Simulation summary

second transition state in the aqueous cleavage of the Hf-N bond of Hf(NH2)3-NHHf(NH2)3 (a cluster model of a nitrogen-rich nitride of Hf) by F⁻, 3 further explicit waters, etchant at 1 mol/L, a path on which the metal first binds the new group; at this point: H transfer | ωB97M-V/SMD//B3LYP-D4 | WBI of the Hf–N bond to the leaving group 0.38 | central Hf atomic charge (IAO) 1.51 e | IAO-derived partial atomic charge on the N being displaced -0.97 e